Simulation summary

At the TASK level, MgBe2Zn2Te5 in #160 (remark: doubtful) shows an average electron effective mass of 0.36 m_0. According to DFT (PBEsol), SrCa2O3 in P-3m1 has an average electron effective mass of 0.53 m_0. According to r2SCAN meta-GGA, La4Te3SeCl4 in #42 has an average electron effective mass of 1.34 m_0. At the rVV10 level, NaTaOCl4 in #5 shows an average electron effective mass of 1.08 m_0. At the DFT (PBEsol) level, Na2In3Cl5 in #12 (remark: doubtful) shows an average electron effective mass of 0.41 m_0. According to r2SCAN meta-GGA, Zn3MoO6 in #146 has an average electron effective mass of 0.91 m_0. According to r2SCAN meta-GGA, SnGeSi2O8 in #65 has an average electron effective mass of 0.33 m_0. At the r2SCAN meta-GGA level, Ag3NbO4 in Imm2 (remark: doubtful: it relaxed to a cell whose proportions differ from the given one's by over 8%) shows an average electron effective mass of 1.40 m_0.